Simulation summary

1. Pt1 Se8 Sn1 V2 (C2/m), isolated sheet, 2 ML: rVV10 (remark: doubtful: the cells may differ in a second way, such as a distortion that only some of them made, so their differences needn't come from the stated change) DOS within ~0.2 eV of EF 0.393 states/eV per atom, spin polarisation in the vicinity of the Fermi level 84.54 %, max. atomic spin moment ms 1.076 μB
2. Ge1 Mn2 Rh3, slab model of the (010) surface, thickness ≈ 13 Å, indices referred to the ordered cell, Fe substituted for the outermost Mn: DFT-r2SCAN DOS within ~0.2 eV of EF 0.391 states/eV per atom, spin polarisation in the vicinity of the Fermi level 17.46 %, max. atomic spin moment ms 4.004 μB
3. Mn1 P1 Rh1 (Pnma), (001) face, t_film = 14.0 Å: DFT-PBEsol DOS within ~0.2 eV of EF 0.433 states/eV per atom, spin polarisation in the vicinity of the Fermi level -4.47 %, max. atomic spin moment ms 3.447 μB
4. PbTaNbV2O11 (R3m): DFT-HSE06 formation energy -2.54 eV/atom
5. IrAsTe (Pca21), (010) surface, 18.5 Å film: DFT-HSE06 surface energy σ 0.98 J m⁻²
6. K2RhF6 (P-3m1): SevenNet-0 (machine-learned potential) formation energy -2.20 eV/atom
7. N1 O2 Zr6 (Pnnm), (001) face, t_film = 19.4 Å: vdW-DF2 workfunction 3.46 eV
8. Cu2 Sc1 Y1 (P4/mmm), (110) face, t_film = 7.0 Å: DFT-r2SCAN DOS within ~0.2 eV of EF 0.877 states/eV per atom
9. TaW2S4Se2, sheet: DFT-HSE06 DOS within ~0.4 eV of EF 0.230 states/eV per atom
10. MgSn2O3 (Pmmn), neutral Mg-on-Sn antisite, 24-atom cell, from the pure elements: HSE06+D3(BJ) (remark: doubtful: it includes the strain energy of another functional's geometry) energy of formation -2.07 eV
11. RhSn4 (I41/acd), (110) surface, 4.4 Å film: DFT-PBEsol surface energy σ 0.79 J m⁻²
12. Sc5Sn3 (P63/mcm), Bi substituting for Sn, 1 in 12: DFT-r2SCAN DOS within ~0.4 eV of EF 0.689 states/eV per atom
13. NbMo3 (Fm-3m), Mn substituting for Mo (next to 8 Mo), 16.7% Mn: vdW-DF-cx (remark: doubtful: the average over energy may be far from the value at the Fermi level itself, and can even change the other way) DOS within ~0.4 eV of EF 0.725 states/eV per atom
14. In5N2P2Sb (I-4m2): PET-OMAD-S (machine-learned potential) elastic tensor component C44 32.80 GPa, νH 0.347, longitudinal acoustic velocity (polycrystalline average) 4.361 km/s, speed of sound (shear waves, polycrystal) 2.111 km/s, ΘD (elastic) 250.4 K
15. AgZn7Ga4 (P-3m1), neutral Zn vacancy (site 2 of 4), 48-atom cell, from the pure elements: PET-MAD-S 1.6 (machine-learned potential) (remark: doubtful: it relaxed to a cell whose proportions differ from the given one's by over 8%) energy of formation 0.23 eV
16. Li1 Na2 S4 Ta1 (P-42m), Zr substitutional on Ta (ZrTa), 1-in-4 replacement: DFT-PBEsol energy of substitution 1.01 eV
17. copper indium ditelluride (CuInTe2) (I-42d), Mn substitutional on Cu (MnCu), 1-in-10 replacement: DFT (LDA) (remark: doubtful: it includes the strain energy of another functional's geometry) energy of substitution 1.25 eV
18. MgPt2 (I41/amd), neutral Pt-on-Mg antisite, 24-atom cell: HISS DOS within ~0.4 eV of EF 0.350 states/eV per atom
19. TiTa2Ru5Al2 (P4/mmm): DFT-r2SCAN DOS within ~0.2 eV of EF 0.273 states/eV per atom
20. InSiS3, neutral Si-on-In antisite in a sheet, 30-atom cell: LAK calculated maximum bandgap in the neighbourhood of the Fermi energy 1.445 eV, calculated electronic gap between occupied and empty levels 0.477 eV
21. In6 Mg6 Sr1 (C2/m), neutral Mg monovacancy (VMg) (site 2 of 2), 26 atoms/cell: DFT-r2SCAN average outward displacement of the defect's nearest neighbors -0.084 Å, maximum host-atom displacement Δr_max 0.170 Å
22. Mg4 Sc1 Zn5 (P4/mmm): MACE-MPA-0 (machine-learned potential) mean atomic volume 17.9 Å3/atom
23. Ag1 Gd1 Si1 (P-62m), (10-10) face, t_film = 18.1 Å: MACE-MPA-0 (machine-learned potential) surface energy σ 1.41 J m⁻²
24. O5 Y2 Zr1 (C2/c), neutral Y monovacancy (VY), 32 atoms/cell: DFT-PBEsol total magnetic moment per cell 3 μB, max. atomic spin moment ms 0.808 μB